DFT results

* Sr2AlAsO6 in Fm-3m, -1% uniaxial strain along [111]: PBEsol total (electronic + ionic) dielectric constant 17.3
* MgCd5S6 in #21: r2SCAN total (electronic + ionic) dielectric constant 8.5
* Ba2InBiO6 in R-3: PBEsol (remark: doubtful) total (electronic + ionic) dielectric constant 25.0
* CaGaAlSe2S2 in #4, (010) in-plane biaxial strain of -0.8%: r2SCAN total (electronic + ionic) dielectric constant 9.4
* silicon dioxide in #62: PBEsol total (electronic + ionic) dielectric constant 8.7 [lab value: SiO2 (MFI zeolite, Pnma): static permittivity 3.1 (pure-silica zeolite, polycrystalline seeded growth film)]
* Mg2Cd3S5 in #160: r2SCAN total (electronic + ionic) dielectric constant 7.8
* HfZrGe2O8 in #119, (100) in-plane biaxial strain of -3%: r2SCAN total (electronic + ionic) dielectric constant 13.1
* anatase titania in #141: r²SCAN+D3(BJ) total (electronic + ionic) dielectric constant 44.7 [lab value: static permittivity 31 (anatase)]
* spinel magnesium orthosilicate, biaxially strained by +3% in the (110) plane, cell otherwise fixed: PBEsol total (electronic + ionic) dielectric constant 9.3 [lab value: unstrained Mg2SiO4 (forsterite, Pnma): static permittivity 6.2 (at 1 MHz)]
* MgZn5O6 in #164, uniaxial strain ε = +1% along [0001]: PBEsol (remark: doubtful) total (electronic + ionic) dielectric constant 23.7
* SrLaPSe in #160, (0001) in-plane biaxial strain of -0.8%: PBEsol (remark: doubtful) total (electronic + ionic) dielectric constant 20.2
* InAl3P3As in P3m1, on the lattice of GaAl3P3As: r2SCAN total (electronic + ionic) dielectric constant 9.9